With GGA-PBE, we obtain for PdPtTe2 (space group Pm) a density of states within about 0.4 eV of the Fermi energy of 0.266 states/eV per atom.
With GGA-PBE, we obtain for a neutral Ti-on-Si antisite (10-fold site) in TiNiSi4 (space group R-3m) (24-atom cell) a density of states within about 0.4 eV of the Fermi energy of 0.394 states/eV per atom.
With SCAN, we obtain for PbTa3C2Ge2 (space group Cmm2) (remark: doubtful: the average over energy may be far from the value at the Fermi level itself, and can even change the other way) a density of states within about 0.4 eV of the Fermi energy of 0.519 states/eV per atom.
With GGA-PBEsol, we obtain for In_Sn (site 3 of 4) in SnGeSi (space group Pmm2) (In doping level: 12.5%) a density of states within about 0.4 eV of the Fermi energy of 0.113 states/eV per atom.